DFT results

* an O vacancy with added H and F near the interface of amorphous HfO2 on amorphous InGa3Zn2O8, 0.2 Å into the amorphous HfO2 from interface 1: HISS (remark: one site in one model; shallow levels aren't counted) equilibrium charge state over the entire bandgap of amorphous InGa3Zn2O8 2 e
* Al replacing Ga near the interface of an amorphous Al2O3 layer on amorphous InGa3Zn2O8, 2.1 Å into the amorphous InGa3Zn2O8 from interface 1: DFT-HSE06 (remark: one site in one model; shallow levels aren't counted) equilibrium charge state over the entire bandgap of amorphous InGa3Zn2O8 0.00 e